When the reaction O-H* + SiMe3(NHSiMe3) → O-SiMe3* + SiMe3(NH2) (SiMe3(NHSiMe3) = hexamethyldisilazane) on SiOCH, modeled as methylated amorphous SiO2 with 2.8 Si-CH3 and 1.4 OH per nm² (1.45 nm² supercell) is calculated with r2SCAN+rVV10 (remark: one patch of a glass that a learned potential made; the slab may have a lower form), the length of the new Si-O bond in the product is 1.66 Å.
When the etch step (*Si)2Si(OH)2 + H2O(g) → (*Si)Si(OH)3 + *SiH (H2O breaking the Si-Si back bond; once the site has reacted with 1 H2O) on Si(111):H (1 H per top Si) (1.15 nm² surface cell) is calculated with r2SCAN+rVV10, the length of the new Si-O bond in the product is 1.65 Å and the length of the new Si-H bond in the product is 1.48 Å.